Computed values

Ir3Ni (No. 47), neutral Ni-on-Ir antisite (Ni_Ir) (next to 10 Ir and 2 Ni), 32-atom supercell | TM | DOS within ~0.4 eV of E_F: 1.224 states/eV per atom